Computed values

## W2VSnS8 in Cm, point defect Mo_{W} (site 1 of 2), sublattice concentration 1/4
HSE results
remark: doubtful: it includes the strain energy of another functional's geometry
substitution energy: -0.18 eV

## Sc2GeTe in R-3m, Sb substituting for Te, 1 in 7
GGA-PBEsol results
substitution energy: 1.03 eV

## gray tin (Sn), point defect Rh_{Sn}, sublattice concentration 1/32
vdW-DF-cx results
substitution energy: 1.22 eV

## Sr3CaO4 in Pm-3m, point defect S_{O} (next to 6 Sr), sublattice concentration 1/16
r2SCAN+D4 results
substitution energy: 2.96 eV

## Hf4ZrCN4 in I4mm, As substituting for N (site 1 of 4), 1 in 20
TM results
remark: doubtful: it includes the strain energy of another functional's geometry
substitution energy: 4.99 eV

## pyrochlore Sc2Mn2O7, point defect Y_{Sc}, sublattice concentration 1/8
TM results
remark: doubtful: it includes the strain energy of another functional's geometry
substitution energy: -0.49 eV

## LiP in P21/c, Te substituting for P (4-fold site), 1 in 32
r2SCAN+D3(BJ) results
remark: doubtful: it includes the strain energy of another functional's geometry
substitution energy: 1.30 eV

## MnPd5Ga in P4/mmm, point defect Ag_{Pd} (12-fold site), sublattice concentration 1/20
MACE-MPA-0 (machine-learned potential) results
substitution energy: 0.26 eV

## BaCo2N2 in I4/mcm, C substituting for N, 1 in 12
optB86b-vdW results
remark: doubtful: it includes the strain energy of another functional's geometry
substitution energy: 1.40 eV

## Ga6Al2N5P3 in Pm, point defect C_{P} (site 1 of 3), sublattice concentration 1/6
HSE results
remark: doubtful
substitution energy: 1.85 eV

## La2Sn2O7 in Fd-3m, point defect C_{O} (next to 2 Sn), sublattice concentration 1/28
r²SCAN results
substitution energy: 8.06 eV

## cubic perovskite KTaO3, point defect Cs_{K}, sublattice concentration 1/8
SevenNet-0 (machine-learned potential) results
substitution energy: 1.50 eV

## TaNb2MoS8 in P1, Fe substituting for Nb (site 2 of 2), 1 in 4
PET-OMat-S (machine-learned potential) results
remark: doubtful: it includes the strain energy of another functional's geometry
substitution energy: 2.81 eV

## tetra-auricupride (AuCu), point defect Mo_{Au}, sublattice concentration 1/16
GGA-PBEsol results
substitution energy: 1.53 eV

## Zn8S5Se3 in Pmm2, Ga substituting for Zn (site 4 of 5), 1 in 16
GGA-PBEsol results
substitution energy: 1.50 eV

## B11 TiAg in P4/nmm, Cu substituting for Ag, 1 in 16
vdW-DF2 results
substitution energy: 0.05 eV

## stibnite Sb2S3 in Pnma, point defect Au_{Sb} (5-fold site), sublattice concentration 1/16
GGA-PBEsol results
remark: doubtful: it includes the strain energy of another functional's geometry
substitution energy: 1.71 eV

## kesterite Cu2ZnSnS4, point defect Ge_{Zn}, sublattice concentration 1/4
MS-PBEl results
remark: doubtful: it includes the strain energy of another functional's geometry
substitution energy: 2.08 eV

## CaAl2Te4 in Cccm, point defect Se_{Te} (site 2 of 2), sublattice concentration 1/16
r²SCAN results
substitution energy: -0.70 eV

## In2Ga2As3Sb in Fmm2, Ge substituting for Sb, 1 in 4
PET-OMat-S+D3(BJ) (machine-learned potential) results
substitution energy: 0.43 eV

## HfNiCuIn in F-43m, Ti substituting for Hf, 1 in 8
SCAN results
remark: doubtful: it includes the strain energy of another functional's geometry
substitution energy: 0.27 eV

## LiLaPtSn in F-43m, point defect Pd_{Pt}, sublattice concentration 1/8
WC results
remark: doubtful: it includes the strain energy of another functional's geometry
substitution energy: 0.28 eV

## SiBiTe3, point defect Sn_{Bi} in a sheet, sublattice concentration 1/6
LDA results
remark: doubtful: it includes the strain energy of another functional's geometry
substitution energy: 0.20 eV

## gamma-Na2MoO4, vanadium atom occupying a Mo lattice site, sublattice concentration 1/4
r2SCAN+rVV10 results
substitution energy: 1.04 eV